* Bi3Se4 [R-3m], +1.6% uniaxial strain along [11-20]: PBE+D3(BJ) average DOS within approximately ±0.2 eV of the Fermi level 0.383 states/eV per atom, strain energy -1.219 meV/atom, uniaxial normal stress (compression negative) -0.591 GPa
* divanadium pentoxide [I4/mmm]: DFT-r2SCAN average DOS within approximately ±0.2 eV of the Fermi level 0.271 states/eV per atom